crystal	system	theory	remark	a-axis Born effective charge averaged over the La atoms [e]	mean Born effective charge Z*bb of La [e]	site-averaged BEC of La along c [e]	a-axis Born effective charge averaged over the Lu atoms [e]	mean Born effective charge Z*bb of Lu [e]	site-averaged BEC of Lu along c [e]
perovskite polymorph of LaLuO3	film orientation: (110), biaxial strain: 0%, SG: P-1, axes: pseudocubic, a ≤ b	PBEsol on r2SCAN+rVV10 geometries	not checked against measurements	4.30	3.80	4.30	3.84	3.79	3.84